compound, symmetry, system, functional, remark, result, measured
Ca2VO3, #71, "neutral O vacancy (Vac_O) (site 2 of 2), 36-atom cell", PBEsol+DMFT, -, largest lasting moment of a d shell in the paramagnet 3.027 μB; largest instantaneous moment of a d shell 3.130 μB, -
cotunnite HfO2, #62, "O-site P (P_O) (3-fold site), 1 in 16", r2SCAN meta-GGA, -, theoretical gap between filled and empty levels 0.957 eV, -
PuIr2Si2, #129, "(100) surface, 8.2 Å film", r2SCAN meta-GGA, not the ground state, surface energy 1.73 J/m2, -
TiSn3S7Se, R3m, "neutral S interstitial, 24-atom cell", HSE06 hybrid DFT, "doubtful: the cell, or its vacuum, may be too small for this result", theoretical widest gap near the Fermi level 0.939 eV; theoretical gap between filled and empty levels 0.939 eV, -
Sc2CrH6, #225, "(111) surface, 7.5 Å film", r2SCAN meta-GGA, -, ionization energy 3.09 eV, -
AgAuS, #11, "S-site Te (Te_S), 1 in 12", SG4, doubtful: it includes the strain energy of another functional's geometry, substitution energy 0.24 eV, -
FeIr2Pt, #119, "Fe-site Ru (Ru_Fe), 1 in 8", PET-OMat-S (machine-learned potential), -, substitution energy 0.36 eV, -
Cr4AuGeC2, #187, "Cr-site Mo (Mo_Cr) (site 2 of 2), 1 in 16", DFT (PBEsol), -, density of states within about 0.4 eV of the Fermi level 0.976 states/eV per atom; net spin moment of the cell 0.065 μB; largest spin moment on one atom 0.190 μB, -
TiPt2Zn2, #12, "(100) surface, 9.2 Å film", r2SCAN meta-GGA, -, mean distance to the nearest neighbour 2.567 Å; distance between the film's outermost nuclei 8.304 Å; shortest distance between two atoms 2.465 Å, -
MgCd5S6, #146, "neutral interstitial F atom (F_i), 24-atom cell", r2SCAN meta-GGA, -, largest shift of a host atom 0.406 Å, -
ordered ZrIn0.5Al0.5, #119, -, DFT-LDA, -, density of states within about 0.2 eV of the Fermi level 0.585 states/eV per atom; mean Fermi velocity 3.099 10⁵ m/s, -
Ca2Nb2O7, Fd-3m, "Cr substituting for Nb, 1 in 8", r2SCAN meta-GGA, doubtful, largest spin moment on one atom 1.376 μB, -
In3GaSb2Bi2, #5, -, HSE06 hybrid DFT, doubtful: it includes the strain energy of another functional's geometry, energy of formation -0.14 eV/atom, -
MoCoP, Pnma, "(100) surface, 11.5 Å film", HISS, -, density of states within about 0.2 eV of the Fermi level 0.401 states/eV per atom, -
GeSiCSn, #6, "neutral Sn vacancy (V_Sn) (site 2 of 2), 32-atom cell", r2SCAN meta-GGA, doubtful: the result may have an error that comes from the set-up or the analysis, mean outward shift of the defect site's first shell of neighbours 0.278 Å, -
Na2PtTe2, #36, "(100) surface, 7.8 Å film", DFT (PBEsol), -, surface energy 0.56 J/m2, -
InGaPSb, #24, "P-site Si (Si_P), 1 in 8", SevenNet-l3i5+D3(BJ) (machine-learned potential), -, substitution energy 0.97 eV, -
La2YPt4Ga3, #21, "Ga-site Al (Al_Ga) (8-fold site), 1 in 9", DFT (PBEsol), -, substitution energy 0.04 eV, -
ilmenite-type MgTiO3, -, "Ti-site Er (Er_Ti), 1 in 8", r2SCAN meta-GGA, -, theoretical widest gap near the Fermi level 1.966 eV; theoretical gap between filled and empty levels 1.282 eV, undoped MgTiO3 (R-3): band gap 3.7 eV (298 K)
ZnHgSe2, Cm, -, r2SCAN meta-GGA, -, mean distance from Zn to its 4 nearest neighbours 2.481 Å; mean distance from Hg to its 4 nearest neighbours 2.656 Å, -
Ti3Ag2Al, #123, -, DFT (PBEsol), -, net moment 0.03 μB/atom, -
BaPtGe3, #107, -, r2SCAN+rVV10, -, density of states within about 0.4 eV of the Fermi level 0.322 states/eV per atom, -
In4Bi, #12, "(001) surface, 5.5 Å film", HSE12s, doubtful, work function 3.88 eV, -
orthorhombic Cu2GeSe3, #44, "Ge-site Au (Au_Ge), 1 in 5", r2SCAN meta-GGA, -, substitution energy 0.85 eV, -